Simulation summary

1. O-vacancy defect near the interface of an amorphous HfO₂ film on amorphous In₂O₃, 0.5 Å from interface 2 in a-In₂O₃, coordinated by 1 Hf and 2 In: HSE06 hybrid DFT (remark: one site in one model; one charge is only metastable; a nearby site is lower; a lower state of another sort isn't counted; not converged with the cell's size; a lower structure may be missing; this method missed its lab check) (+2/+1) charge transition level above the a-In₂O₃ VBM 3.25 eV, (+2/+1) charge transition level below the CBM of amorphous In₂O₃ -1.21 eV, (+2/+1) charge transition level above the a-HfO₂ VBM 3.26 eV, (+2/+1) charge transition level below the CBM of amorphous HfO₂ 2.30 eV